Computed values

densified glassy SiO2, reaction Si-O + HF → Si-F + H-O of one molecule with one Si-O bond, at one 1.63 Å bond picked as typical, with the attacked Si bonded to 4 O, and the leaving O to 2 Si at an angle of 148° to the bond, at the transition state by r2SCAN+rVV10 (remark: the glass is a bond-switching model) -> partial-Hessian imaginary frequency (remaining host atoms fixed) 203 1/cm, interatomic distance from the attacked Si center to the leaving-group O 1.79 Å, distance of the molecule's fluorine atom from the attacked silicon atom 1.99 Å, distance between the attacking molecule's fluorine and the transferring hydrogen 1.21 Å, d(O_leaving–H_transferred) 1.15 Å
BPSG (Si28B6P4O75 model, Si:B:P = 14:3:2), reaction B-O + H2O → B-OH + H-O of one molecule with one B-O bond, at one 1.35 Å bond picked as typical, with the attacked B bonded to 3 O, and the leaving O to 1 B and 1 Si at an angle of 142° to the bond, at the transition state by r2SCAN+rVV10 (remark: the glass is a bond-switching model) -> partial-Hessian imaginary frequency (remaining host atoms fixed) 1049 1/cm, interatomic distance from the attacked B center to the leaving-group O 1.65 Å, distance of the molecule's oxygen atom from the attacked boron atom 1.51 Å, distance between the attacking molecule's oxygen and the transferring hydrogen 1.25 Å, d(O_leaving–H_transferred) 1.20 Å
OSG (SiCOH) with two methyl groups per three Si atoms (modeled as Si27C18O45H54), reaction Si-O + CH3OH → Si-OCH3 + H-O of one molecule with one Si-O bond, at one 1.62 Å bond picked as typical, with the attacked Si bonded to 4 O, and the leaving O to 2 Si at an angle of 145° to the bond, at the transition state by r2SCAN+rVV10 (remark: the glass is a bond-switching model) -> partial-Hessian imaginary frequency (remaining host atoms fixed) 280 1/cm, interatomic distance from the attacked Si center to the leaving-group O 2.00 Å, distance of the molecule's oxygen atom from the attacked silicon atom 1.80 Å, distance between the attacking molecule's oxygen and the transferring hydrogen 1.36 Å, d(O_leaving–H_transferred) 1.08 Å
amorphous C96H54 (a-C:H, [H] = 36 at.%), reaction C=C + HF → C(F)-CH of one molecule with one C=C bond, at one 1.35 Å bond picked as typical, with the attacked C bonded to 3 C, and the double bond's other C to 1 H and 2 C at angles of 120° and 124° to the bond, at the transition state by r2SCAN+rVV10 (remark: the glass is a bond-switching model) -> partial-Hessian imaginary frequency (remaining host atoms fixed) 695 1/cm, distance from the attacked C to the double bond's other C 1.44 Å, distance of the molecule's fluorine atom from the attacked carbon atom 2.33 Å, distance between the attacking molecule's fluorine and the transferring hydrogen 1.54 Å, distance from the double bond's other C to the transferred H 1.17 Å
amorphous SiOCN with 11 at.% H (Si40O40N18C10H14 model), reaction Si-C + HF → Si-F + H-C of one molecule with one Si-C bond, at one 1.84 Å bond picked as typical, with the attacked Si bonded to 1 O and 3 C, and the leaving C to 2 H and 2 Si at angles of 105°, 109° and 114° to the bond, at the transition state by r2SCAN+rVV10 (remark: the glass is a bond-switching model) -> partial-Hessian imaginary frequency (remaining host atoms fixed) 655 1/cm, interatomic distance from the attacked Si center to the leaving-group C 2.09 Å, distance of the molecule's fluorine atom from the attacked silicon atom 1.98 Å, distance between the attacking molecule's fluorine and the transferring hydrogen 1.23 Å, d(C_leaving–H_transferred) 1.27 Å
hydrogenated amorphous silicon carbonitride (SiCN:H) with 39% H (modelled as Si36N22C28H54), reaction Si-CH3 + HF → Si-F + CH4 of one molecule with one Si-CH3 bond, at one 1.86 Å bond picked as typical, with the attacked Si bonded to 3 N and 1 C, and the leaving C to 3 H and 1 Si at angles of 109°, 112° and 113° to the bond, at the transition state by r2SCAN+rVV10 (remark: the glass is a bond-switching model) -> partial-Hessian imaginary frequency (remaining host atoms fixed) 773 1/cm, interatomic distance from the attacked Si center to the leaving-group C 2.12 Å, distance of the molecule's fluorine atom from the attacked silicon atom 2.00 Å, distance between the attacking molecule's fluorine and the transferring hydrogen 1.19 Å, d(C_leaving–H_transferred) 1.33 Å
hydrogenated amorphous silicon, with 10% H (modelled as H12Si108), reaction Si-Si + HF → Si-F + H-Si of one molecule with one Si-Si bond, at one 2.45 Å bond picked for a low transition state, with the attacked Si bonded to 4 Si, and the leaving Si to 4 Si at angles of 102°, 114° and 118° to the bond, at the transition state by r2SCAN+rVV10 (remark: a learned potential made the glass; other bonds change too; the highest of 4 saddles; a higher saddle may lie on the way) -> partial-Hessian imaginary frequency (remaining host atoms fixed) 1006 1/cm, internuclear distance r(Si–Si), attacked atom to leaving atom 2.43 Å, distance of the molecule's fluorine atom from the attacked silicon atom 2.85 Å, distance between the attacking molecule's fluorine and the transferring hydrogen 1.35 Å, d(Si_leaving–H_transferred) 3.36 Å
hybrid organosilica glass (SiCOH) with CH2 substituted for one in four bridging oxygens (simulation cell Si32C16O48H32), reaction Si-O + HCl → Si-Cl + H-O of one molecule with one Si-O bond, at one 1.63 Å bond picked for a low transition state, with the attacked Si bonded to 2 O and 2 C, and the leaving O to 2 Si at an angle of 134° to the bond, at the transition state by r2SCAN+rVV10 (remark: the glass is a bond-switching model; the attacked bond doesn't fully break) -> partial-Hessian imaginary frequency (remaining host atoms fixed) 146 1/cm, interatomic distance from the attacked Si center to the leaving-group O 1.83 Å, distance of the molecule's chlorine atom from the attacked silicon atom 2.52 Å, distance between the attacking molecule's chlorine and the transferring hydrogen 2.85 Å, d(O_leaving–H_transferred) 0.97 Å